Crystal; Space group; Functional; Result
BaCu3O4; Cmmm; r2SCAN with the gap of HSE06, with independent particles; "thin-film extinction coefficient (k) at λ = 193 nm 0.65; film refractive index at 193 nm 1.95"
Zr3NiO; Cmcm; r2SCAN, with independent particles; "thin-film extinction coefficient (k) at λ = 193 nm 2.04; film refractive index at 193 nm 1.27"
tetragonal CdBeSi₂N₄; I4̄; r2SCAN with the gap of HSE06, with independent particles; "thin-film extinction coefficient (k) at λ = 193 nm 0.55; film refractive index at 193 nm 2.74"
hexagonal Mg₁₄CdBi; P6̄m2; r2SCAN, with independent particles; "thin-film extinction coefficient (k) at λ = 193 nm 1.53; film refractive index at 193 nm 0.15"
CuPt-ordered InSb₀.₅As₀.₅; -; r2SCAN+rVV10, with independent particles; "thin-film extinction coefficient (k) at λ = 193 nm 2.23; film refractive index at 193 nm 0.93; absorber thickness for OD = 3 at λ = 193 nm 51 nm"
Ga2BiAs; I-42d; r2SCAN+rVV10, with independent particles; "thin-film extinction coefficient (k) at λ = 193 nm 2.38; film refractive index at 193 nm 0.99"
dhcp praseodymium; -; r2SCAN, with independent particles; "thin-film extinction coefficient (k) at λ = 193 nm 1.33; film refractive index at 193 nm 0.65; absorber thickness for OD = 3 at λ = 193 nm 88 nm"
SrIn2Bi2; P63/mmc; r2SCAN+rVV10, with independent particles; "thin-film extinction coefficient (k) at λ = 193 nm 1.84; film refractive index at 193 nm 0.72; absorber thickness for OD = 3 at λ = 193 nm 63 nm"
tetragonal Fe₂Co₃; I4/mmm; r2SCAN, with independent particles; "thin-film extinction coefficient (k) at λ = 193 nm 1.46; film refractive index at 193 nm 1.07; absorber thickness for OD = 3 at λ = 193 nm 77 nm"
hexagonal Fe₆Ge₂B; P6̄2m; r2SCAN, with independent particles; "thin-film extinction coefficient (k) at λ = 193 nm 2.26; film refractive index at 193 nm 1.78; absorber thickness for OD = 3 at λ = 193 nm 47 nm"
tetragonal In₄Se; I4/m; r2SCAN+rVV10, with independent particles; "thin-film extinction coefficient (k) at λ = 193 nm 1.94; film refractive index at 193 nm 0.48"
tetragonal HfZr₂Sb₄; I4̄2d; r2SCAN+rVV10, with independent particles; "thin-film extinction coefficient (k) at λ = 193 nm 2.28; film refractive index at 193 nm 1.49"
hexagonal LaPtSn; P6̄2m; r2SCAN, with independent particles; "thin-film extinction coefficient (k) at λ = 193 nm 2.24; film refractive index at 193 nm 1.18; absorber thickness for OD = 3 at λ = 193 nm 50 nm"
Zr3MnOs2; P-3m1; r2SCAN, with independent particles; "thin-film extinction coefficient (k) at λ = 193 nm 2.77; film refractive index at 193 nm 1.49; absorber thickness for OD = 3 at λ = 193 nm 39 nm"
hexagonal Zr₅CuIn₃; P6̄2m; r2SCAN, with independent particles; "thin-film extinction coefficient (k) at λ = 193 nm 2.36; film refractive index at 193 nm 2.07; absorber thickness for OD = 3 at λ = 193 nm 44 nm"
orthorhombic V₂SiO₅; Fddd; r2SCAN+U with the gap of HSE06, with independent particles; "thin-film extinction coefficient (k) at λ = 193 nm 0.50; film refractive index at 193 nm 2.04"